Calculations on the reaction AlH(N(CH3)3)* → AlH* + N(CH3)3* on Al/Co-terminated CoAl(110) with rev-vdW-DF2 (remark: this method puts whole depositions too far uphill) yield a ΔrE for separately adsorbed species of 0.53 eV.
Calculations on the gas-phase reaction [GaH2(OtBu)]2 → 2 GaH2(OtBu) with a collision-limit estimate on PBE0-D3(BJ) (remark: not checked against measurements) yield a log₁₀ of the upper-bound high-pressure-limit rate coefficient in s⁻¹ at 200 °C of -0.9, a log₁₀ of the upper-bound high-pressure-limit rate coefficient in s⁻¹ at 300 °C of 2.9 and a log₁₀ of the upper-bound high-pressure-limit rate coefficient in s⁻¹ at 400 °C of 5.5.
Calculations on an H atom (neighbours Ga at 1.56 Å (which has 3 O); nearest O at 2.71 and 2.74 Å) at an O vacancy holding one H (charge -1; as H on metal; the missing O was bonded to 1 Ga and 3 Zn; nearest metals Ga at 1.7 Å, Zn at 2.0 Å, Zn at 2.7 Å, Zn at 3.1 Å and Zn at 3.2 Å) in amorphous multicomponent oxide with In, Ga and Zn cations in a mole ratio of 1:3:6 with r2SCAN (remark: such values missed their lab check, which had only other elements; a learned potential made the glass; it may ionize in a larger cell; metals trap two of the electrons, and in HSE06 such forms are almost never as stable as charge +1) yield a ²H QCC (C_Q) of 0.072 MHz and an electric field gradient asymmetry parameter of 0.07.
Calculations on the Si + Lu system (two neutral atoms in free space) (lowest state found, E_int/Vnn, with Vnn the nuclear repulsion energy) with scalar-relativistic r2SCAN (remark: not checked against measurements) yield a Coulomb screening function at an internuclear distance of 0.25 Å of 0.164, a Coulomb screening function at an internuclear distance of 0.3 Å of 0.124, a Coulomb screening function at an internuclear distance of 0.35 Å of 0.0966, a Coulomb screening function at an internuclear distance of 0.4 Å of 0.0766, a Coulomb screening function at an internuclear distance of 0.45 Å of 0.0615 and a Coulomb screening function at an internuclear distance of 0.5 Å of 0.0495.
Calculations on a C atom (bonded to 2 O and C) of intact adsorbed acetic acid on clean Si₀.₅Ge₀.₅(100)-p(2×2) with buckled dimers (surface concentration Γ = 0.82 nm⁻²) with r2SCAN on r2SCAN+rVV10 geometries (remark: one random arrangement of the alloy) yield a Bader effective charge of carbon in the ground state of 1.55 e.
Calculations on CH₂CHCH on Ni-terminated δ-Ni₂Si(100), axes b < a < c with rev-vdW-DF2 (remark: this method missed its lab check) yield a formation energy with CH₄(g) and H₂(g) as reference states of 2.85 eV.
Calculations on the etch step (*Si)3SiF + H2O(g) → (*Si)3Si(OH) + HF(g) (H2O replacing F) on F-terminated Si(111) (one F per surface Si atom) (computational cell spanning 1.15 nm² in the surface plane) with HSE06-D3(BJ)//r2SCAN+rVV10 with a CCSD(T) cluster correction (remark: not checked against measurements) yield a reactant adsorption energy (negative if bound) of -0.18 eV, an overall reaction energy (isolated reactants to isolated products) of 0.25 eV, an adsorbed product complex energy with respect to the isolated reactants of 0.11 eV and a desorption energy of the gas-phase product of 0.13 eV.
With HSE06, we obtain for a Si dangling bond (backed by three Si, a centre of the Pb family) near the interface of SiO2 on Si(111) (1.1 Å into the Si from interface 1) (remark: one site in one model; this method missed its lab check) an isotropic Si-29 hyperfine coupling constant of the atom with the largest spin density, charge state 0 of -295.7 MHz.
With r2SCAN, we obtain for an H atom (neighbours Zn at 1.69 Å (which has 3 O), In at 2.00 Å (4 O); nearest O at 2.72 and 2.73 Å) at an O vacancy holding one H (charge +1; as H on metal; the missing O was bonded to 1 In, 1 Ga and 1 Zn; nearest metals In at 1.7 Å, Ga at 2.1 Å, Zn at 2.2 Å, Zn at 2.8 Å and Ga at 3.0 Å) in amorphous InGaZnO₄ quenched at 3 K/ps (remark: such values missed their lab check, which had only other elements; a learned potential made the glass; the sign means little, as η is near 1) a ²H QCC (C_Q) of -0.035 MHz and an electric field gradient asymmetry parameter of 0.94.
Calculations on orthorhombic NbZrP [#62] (structure optimized with r2SCAN, axes chosen so that c > a > b) with HSE06 + Boltzmann transport with a constant mean free path (remark: not checked against measurements) yield a transverse orbital magnetoresistance Δρ/ρ at Bλ = 100 T nm (averaged over three axes) of 3.6 %, a transverse orbital magnetoresistance Δρ/ρ at Bλ = 1000 T nm (averaged over three axes) of 100 %, a longitudinal orbital MR (three-axis average, field × mean free path = 100 T nm) of 1.5 % and a longitudinal orbital MR (three-axis average, field × mean free path = 1000 T nm) of 24 %.
With ωB97M-V/SMD//B3LYP-D4, we obtain for the aqueous cleavage of the Si-O bond of Si(CH3)2(OSi(CH3)3)-OSi(CH3)3 by OH⁻ (3 additional explicit water molecules, 1 M etchant, associative mechanism) (remark: this method missed its lab check) a ΔG‡(25 °C, largest rise from reactants or any earlier minimum) of 87.4 kJ mol⁻¹, a log10 of the per-bond transition state theory rate in s⁻¹ at 25 °C in 1 M etchant of -2.5 and a log_10 of the per-bond second-order Eyring rate constant (M⁻¹ s⁻¹) at 25 °C in the dilute limit of -2.5.
With rev-vdW-DF2, we obtain for adsorbed Al(CH₃)₃ on Rh(211) (remark: this method missed its lab check on binding energies; some starts fell apart, so it may be short-lived) a harmonic free energy of adsorption at 10 Pa and 200 °C of -0.93 eV, a harmonic free energy of adsorption at 10 Pa and 300 °C of -0.64 eV and a harmonic free energy of adsorption at 10 Pa and 400 °C of -0.35 eV.
With r2SCAN+rVV10//rev-vdW-DF2, we obtain for the reaction WCl5(g) + 2 SiCl4(g) + 13/2 H2(g) → WSi2(s) + 13 HCl(g) (remark: this method missed its lab check, putting depositions too far uphill) an electronic energy change of the reaction, ΔE of 6.05 eV, a thermodynamic driving force as ΔG of reaction at 200 °C, each gas at 1 bar of 3.51 eV, a thermodynamic driving force as ΔG of reaction at 300 °C, each gas at 1 bar of 2.97 eV and a thermodynamic driving force as ΔG of reaction at 400 °C, each gas at 1 bar of 2.45 eV.
With CCSD(T)//ωB97X-D3(BJ), we obtain for the gas-phase dissociative ionization e⁻ + RhHCl2 → RhCl2 + H⁺ + 2 e⁻ (remark: not checked against measurements; a ground state's spin is unsure) a thermodynamic energy threshold E_thr at 0 K of 15.98 eV.
Calculations on an isolated pair of neutral Te and I atoms (lowest electronic state found, relative to the separate atoms) with scalar-relativistic LDA (remark: not checked against measurements) yield an energy relative to the separated atoms at R = 2.4 Å of -2.651 eV.
With r2SCAN+rVV10//rev-vdW-DF2, we obtain for an adlayer of chd on Al-terminated RuAl(100) (1.07 nm² cell, chd: 1,3-cyclohexadiene) (remark: not checked against measurements) a coverage-averaged adsorption energy at 0.9/nm², per adsorbate, negative when stable of -1.69 eV, a coverage-averaged adsorption energy at 1.9/nm², per adsorbate, negative when stable of -1.74 eV and a coverage-averaged adsorption energy at 2.8/nm², per adsorbate, negative when stable of -1.77 eV.